Calculated properties

body-centered cubic Nb, V_Nb-mediated Ag_Nb diffusion, path: the lowest for long-range travel
functional: RPBE
Em: 0.61 eV

Hf2Si [I4/mcm], Hf_Si-V_Si pair
functional: RPBE
remark: the same calculation in r2SCAN missed its lab check on diffusion in compounds; a lower path may exist
migration barrier perpendicular to the c axis: 5.45 eV
sum of defect formation energy and basal-plane migration barrier, stoichiometric crystal at 300 °C: 10.76 eV

ZrN [Fm-3m], platinum diffusing interstitially
functional: optB86b-vdW on r2SCAN geometries
remark: not checked against measurements
Em (3D): 1.83 eV
transition-state solution energy of Pt, highest saddle, vs. elemental bulk Pt: 10.13 eV
energy cost of the true interstitial over the most stable form, where it replaces a host atom on its site: 1.32 eV
Em for the direct interstitial mechanism, solute never residing on a host site: 0.51 eV

the Sc adatom on Al/Sc-terminated C15 Al2Sc(110), ideal cut, lowest-energy termination
functional: RPBE
remark: the same calculation in r2SCAN missed its lab check on pure metals' adatoms; its lowest form is Sc on Al's site plus Al adatom; a lower path may exist; no saddle was resolved above the path's highest minimum; the saddle point is unconfirmed; uses lower magnetic states in which it wasn't relaxed; this ideal face wouldn't be stable in equilibrium
Em⊥, migration barrier perpendicular to the [-110] direction: 2.10 eV
activation energy for diffusion perpendicular to [-110] (formation + migration), stoichiometric crystal at 300 °C: 2.63 eV
saddle-point energy for migration across [-110] relative to the path's lowest metastable state: 1.66 eV

Ta [Im-3m], Ru migration by the interstitial mechanism
functional: RPBE on r2SCAN geometries
remark: not checked against measurements; a lower path may be missing; activation energies built on it missed their lab check
Em (3D): 0.28 eV

diffusion of the W self-interstitial along the (211) twin boundary in C11b WSi2
functional: GGA-PBEsol
remark: not checked against measurements; the defect's lowest form includes an antisite, and might come apart; a path might leave an antisite behind; may depend on the cell's width
barrier height for diffusive migration along [1-20]: 2.67 eV
barrier height for diffusive migration along [21-5]: 2.67 eV
minimum migration barrier over directions, relative to the bulk value: 1.10 eV
migration barrier in the easiest direction minus the bulk's, plus the segregation energy: -4.80 eV

TaC [Fm-3m], vacancy-assisted aluminum migration, on the Ta sublattice, in a pair with one Ta vacancy
functional: HSE06 on r2SCAN geometries
remark: not checked against measurements; a hybrid on so coarse a k-mesh is unreliable in a metal; activation energies built on it missed their lab check
Em (3D): 5.17 eV

Mo5Si3 [I4/mcm], interstitial Mo
functional: r²SCAN
remark: this method missed its lab check on diffusion in compounds; its lowest form is Mo on Si's site plus Si interstitial
migration barrier perpendicular to the c axis: 1.29 eV
sum of defect formation energy and basal-plane migration barrier, stoichiometric crystal at 300 °C: 6.88 eV
ETS for migration within the ab plane, with the unreconstructed defect as the energy zero: 0.72 eV
migration energy Em (∥ c): 1.48 eV
activation energy for diffusion along c (formation + migration), stoichiometric crystal at 300 °C: 7.08 eV
migration barrier along the c axis relative to the lowest metastable state on the path: 0.91 eV

face-centered cubic Al, helium diffusing interstitially, path: the lowest for long-range travel
functional: r²SCAN
Em: 0.12 eV

wurtzite AlN [P63mc], P migration by the vacancy mechanism, path: the lowest for long-range travel within one plane, on N's site, paired with a vacancy of N, charge +1
functional: DD-r2SCAN
remark: not checked against measurements
Em: 5.24 eV

Al vacancy on Al/Ti-terminated Cmmm Al2Ti(010), no reconstruction, termination of lowest surface energy, lattice parameters a < b
functional: RPBE
remark: the same calculation in r2SCAN missed its lab check on pure metals' adatoms
Em∥, migration barrier in the [100] direction: 2.20 eV
Arrhenius activation energy for diffusion (formation + migration) in direction [100], stoichiometric material at 300 °C: 3.63 eV
Em⊥, migration barrier perpendicular to the [100] direction: 2.23 eV
activation energy for diffusion perpendicular to [100] (formation + migration), stoichiometric crystal at 300 °C: 3.66 eV

TiN [Fm-3m], Li migration by the vacancy mechanism, on Ti's site, paired with a vacancy of Ti
functional: r²SCAN
remark: not checked against measurements; activation energies built on it missed their lab check
Em (3D): 3.31 eV
peak energy of the highest impurity–vacancy exchange step, measured from the most strongly bound impurity–vacancy pair: 1.72 eV

3C-SiC, lanthanum diffusing interstitially, path: the lowest for long-range travel, charge +3
functional: GGA-PBEsol
remark: not checked against measurements
Em: 2.80 eV
ΔVm (> 0 if the migration barrier rises under compression): 0.8 Å^3
strain derivative of the migration barrier for biaxial strain in the (001) plane (tensile positive), minimum over orientations: -99 meV/%
strain derivative of the migration barrier for biaxial strain in the (001) plane (tensile positive), maximum over orientations: 155 meV/%
lower limit over orientations of the slope of hopping barrier versus tensile strain, uniaxial loading along [110]: -52 meV/%
maximum strain derivative of the migration barrier over orientations, uniaxial stress along [110] (tensile strain positive): 188 meV/%

diffusion of the Mo self-interstitial along the (114)[1-10] symmetric tilt grain boundary in C11b MoSi2
functional: r²SCAN
remark: not checked against measurements; a path might leave an antisite behind; may depend on the cell's width
barrier height for diffusive migration along [22-1]: 2.58 eV
minimum migration barrier over directions, relative to the bulk value: 1.00 eV
migration barrier in the easiest direction minus the bulk's, plus the segregation energy: -4.61 eV

diffusion of the Sc vacancy in bulk Al3Sc
functional: RPBE+D4
remark: the same calculation in r2SCAN missed its lab check
migration energy barrier: 3.58 eV

diffusion of the Ti self-interstitial along the coincidence interface of C54 TiSi2(001) with two sheets of graphene, matched at 1:4 surface cells, rotated by 0.1°, graphene strained by -2.8% and -3.4%, with a the shortest axis and c the longest
functional: r2SCAN+rVV10
remark: the same calculation in r2SCAN missed its lab check; an idealized interface; the defect's lowest form includes an antisite, and might come apart
barrier height for diffusive migration along [110]: 2.72 eV
Ea for in-plane migration perpendicular to [110]: 2.49 eV

RuTi [Pm-3m], Cu migration by the vacancy mechanism, on Ru's site, paired with a vacancy of Ru
functional: optB86b-vdW on r2SCAN geometries
remark: not checked against measurements; an upper bound; activation energies built on it missed their lab check
Em (3D): 3.87 eV
peak energy of the highest impurity–vacancy exchange step, measured from the most strongly bound impurity–vacancy pair: 3.15 eV

zinc-blende SiGe [F-43m], Na migration by the interstitial mechanism, an ordered alloy, path: the lowest for long-range travel, charge +1
functional: GGA-PBEsol
remark: not checked against measurements
Em: 1.01 eV
ΔVm (> 0 if the migration barrier rises under compression): 3.8 Å^3
slope of migration energy vs. tensile biaxial strain in the (001) plane: -24 meV/%
lower limit over orientations of the slope of hopping barrier versus tensile strain, uniaxial loading along [110]: -44 meV/%
maximum strain derivative of the migration barrier over orientations, uniaxial stress along [110] (tensile strain positive): 21 meV/%

LiAl [Fd-3m], Al vacancy
functional: RPBE
remark: the same calculation in r2SCAN missed its lab check on diffusion in compounds; its lowest form is Li vacancy plus Li on Al's site
Em: 1.21 eV
migration energy referenced to the lowest-energy metastable state on the migration path: 0.81 eV

Al4Ca [I4/mmm], aluminum interstitial
functional: r²SCAN
remark: this method missed its lab check on diffusion in compounds
migration barrier perpendicular to the c axis: 0.37 eV
sum of defect formation energy and basal-plane migration barrier, stoichiometric crystal at 300 °C: 2.43 eV
migration energy Em (∥ c): 0.73 eV
activation energy for diffusion along c (formation + migration), stoichiometric crystal at 300 °C: 2.79 eV

diffusion of the Si self-interstitial along the (111) twin boundary in MnP-type NiSi
functional: RPBE
remark: not checked against measurements
barrier height for diffusive migration along [1-10]: 1.48 eV
Ea for in-plane migration perpendicular to [1-10]: 1.65 eV

diffusion of the Al self-interstitial along the coincidence interface of IrAl(110) with Ta-terminated WC-type TaN(0001), 9:16 lattice match, 5.9° rotation, strains of -0.4% and -4.2% in TaN
functional: RPBE
remark: the same calculation in r2SCAN missed its lab check; an idealized interface
barrier height for diffusive migration along [001]: 1.58 eV
barrier height for diffusive migration along [1-10]: 1.58 eV
minimum migration barrier over directions, relative to the bulk value: 1.07 eV
migration barrier in the easiest direction minus the bulk's, plus the segregation energy: -2.60 eV

Cu [Fm-3m], V_Cu-mediated Mo_Cu diffusion, path: the lowest for long-range travel
functional: GGA-PBEsol
Em: 0.93 eV

the Mo vacancy on Al/Mo-terminated A15 Mo3Al(100), ideal cut, lowest-energy termination
functional: r²SCAN
remark: this method missed its lab check on pure metals' adatoms; a lower path may exist; may include the magnetism of the slab's underside; uses lower magnetic states in which it wasn't relaxed; this ideal face wouldn't be stable in equilibrium
migration barrier Em along the faster of two orthogonal in-plane axes: 1.46 eV
activation energy of diffusion, formation plus migration (along the faster of two perpendicular surface axes, stoichiometric crystal at 300 °C): 2.50 eV
activation energy for migration along the slower of two orthogonal surface axes: 2.90 eV
activation energy of diffusion, formation plus migration (along the slower of two perpendicular surface axes, stoichiometric crystal at 300 °C): 3.95 eV

the Al vacancy on Al-terminated θ-CuAl2(211), ideal cut, lowest-energy termination
functional: r²SCAN
remark: this method missed its lab check on pure metals' adatoms; this ideal face wouldn't be stable in equilibrium
Em∥, migration barrier in the [-111] direction: 0.43 eV
Arrhenius activation energy for diffusion (formation + migration) in direction [-111], stoichiometric material at 300 °C: 0.81 eV
Em⊥, migration barrier perpendicular to the [-111] direction: 0.61 eV
activation energy for diffusion perpendicular to [-111] (formation + migration), stoichiometric crystal at 300 °C: 0.99 eV

Rh [Fm-3m], vacancy-assisted molybdenum migration, on the Rh sublattice, in a pair with one Rh vacancy
functional: optB86b-vdW on r2SCAN geometries
remark: not checked against measurements; a lower, disordered structure isn't counted
Em (3D): 2.00 eV
peak energy of the highest impurity–vacancy exchange step, measured from the most strongly bound impurity–vacancy pair: 2.00 eV
Eb(solute–vacancy), with Eb > 0 for attraction: -0.05 eV

Ni5Al3 [Cmmm], nickel vacancy, with b the longer of the a and b axes
functional: RPBE
remark: the same calculation in r2SCAN missed its lab check on diffusion in compounds
migration energy Em (∥ c): 1.67 eV
activation energy for diffusion along c (formation + migration), stoichiometric crystal at 300 °C: 2.61 eV

Al3Hf [I4/mmm], aluminum vacancy, D0_22 structure
functional: RPBE
remark: the same calculation in r2SCAN missed its lab check on diffusion in compounds
migration barrier perpendicular to the c axis: 1.09 eV
sum of defect formation energy and basal-plane migration barrier, stoichiometric crystal at 300 °C: 3.02 eV
migration energy Em (∥ c): 1.10 eV
activation energy for diffusion along c (formation + migration), stoichiometric crystal at 300 °C: 3.03 eV

TiAl3 [I4/mmm], vacancy-assisted zirconium migration, on the Al sublattice, in a pair with one Al vacancy
functional: optB86b-vdW on r2SCAN geometries
remark: not checked against measurements; an upper bound; activation energies built on it missed their lab check
barrier to migration parallel to the (001) plane: 1.68 eV
upper bound on the 3D migration barrier: 2.31 eV
peak energy of the highest impurity–vacancy exchange step, measured from the most strongly bound impurity–vacancy pair: 1.19 eV

bixbyite Sc2O3, hydrogen diffusing interstitially, path: the lowest for long-range travel, charge +1
functional: r²SCAN
remark: not checked against measurements
Em: 0.92 eV
ΔVm (> 0 if the migration barrier rises under compression): 0.8 Å^3
strain derivative of the migration barrier for biaxial strain in the (001) plane (tensile positive), minimum over orientations: -49 meV/%
strain derivative of the migration barrier for biaxial strain in the (001) plane (tensile positive), maximum over orientations: 42 meV/%
lower limit over orientations of the slope of hopping barrier versus tensile strain, uniaxial loading along [110]: -32 meV/%
maximum strain derivative of the migration barrier over orientations, uniaxial stress along [110] (tensile strain positive): 21 meV/%

baddeleyite-type HfO2, V_O-mediated C_O diffusion, path: the lowest for long-range travel along one line, charge 0
functional: r²SCAN
remark: not checked against measurements
Em: 2.79 eV
ΔVm (> 0 if the migration barrier rises under compression): 12.0 Å^3
slope of migration energy vs. tensile biaxial strain in the (001) plane: 58 meV/%
dE_m/dε (uniaxial stress ∥ [100], tensile ε > 0): -210 meV/%

Ta2C [P-3m1], nickel diffusing interstitially
functional: PBEsol on r2SCAN geometries
remark: not checked against measurements
barrier to migration parallel to the (001) plane: 2.79 eV
upper bound on the 3D migration barrier: 4.08 eV
transition-state solution energy of Ni, highest saddle, vs. elemental bulk Ni: 6.20 eV